DFT results

Crystal; Space group; Theory; V/N [Å³/atom]
CuAl3O5; P21/c; r2SCAN; 9.5